Sc5PtAu4 (space group P4/mmm), substitutional Mg on the Sc site (site 2 of 3), 1/20 substitution by DFT-r2SCAN -> substitution energy 0.4 eV
GeBiTe3 (space group P-31m) by HSE06+D3(BJ) -> calculated E_gap 0.8 eV
Pd2AgSn2 (space group P-3m1) by PET-OMat-S (machine-learned potential) -> lowest q = 0 optical phonon frequency ν_opt (minus sign if imaginary) 67.97 cm⁻¹
Ca3Ag2Zn (space group P4/mmm), (101) slab, t_film = 3.4 Å by DFT-r2SCAN -> surface energy per unit area 0.8 J/m^2
TaFeB (space group P-62m), (10-10) slab, t_film = 20.5 Å by DFT-PBEsol (remark: doubtful: the cells may be in different spin or electronic states, so their differences needn't come from the stated change) -> shortest interatomic distance 2.092 angstrom
Ni3In2Bi (space group P-6m2), neutral Ni antisite on the Bi site, 36-atom host supercell by DFT-r2SCAN -> DOS within ~0.4 eV of EF 0.558 states/eV per atom
Fr2PtH2 (space group I4/mmm), Pd substituting for Pt, 1 in 5 by DFT-r2SCAN -> substitution energy 0.4 eV
Sc3PtGa2Al3 (space group P-62m) by MACE-MPA-0 (machine-learned potential) (remark: without LO-TO splitting) -> highest optical phonon frequency at Γ 295 cm⁻¹
WMo7 (space group P4/mmm), neutral Mo-on-W antisite, 32-atom cell, W-rich by mBEEF (remark: doubtful: it includes the strain energy of another functional's geometry) -> ΔEf 0.0 eV
SrMg2In9 (space group P4/mmm), neutral Mg antisite on the In site (site 4 of 4), pure-element reservoirs, 24-atom supercell by vdW-DF3-opt1 (remark: doubtful: it includes the strain energy of another functional's geometry) -> ΔEf 0.0 eV
Sn5Te6 (space group C2/m) by DFT (LDA) (remark: doubtful: it includes the strain energy of another functional's geometry) -> ΔHf -0.2 eV/atom
MgAl2Se4 (space group P-42m), P substituting for Se, 1 in 16 by PBEsol+SOC -> total magnetic moment per cell 0.997 Bohr magnetons, maximum site-projected spin moment 0.316 Bohr magnetons, magnitude of the largest atomic orbital magnetic moment 0.004 Bohr magnetons
Ta6Ru5Rh, (100)-oriented film, film thickness ca. 12 Å, Miller indices {110} referred to the underlying tetragonal lattice by DFT-PBEsol -> workfunction 4.6 eV
K2NiF4-type Ba2SnO4, substitutional Y on the Ba site, 1/10 substitution by r2SCAN+SOC (remark: doubtful: it includes the strain energy of another functional's geometry) -> substitution energy 0.7 eV
Ni6Cu5Al (space group Immm) by DFT-PBEsol -> compression modulus 196 GPa
CrB-type ScGa, (100) slab, t_film = 4.0 Å by HISS (remark: doubtful: it includes the strain energy of another functional's geometry) -> surface energy per unit area 1.7 J/m^2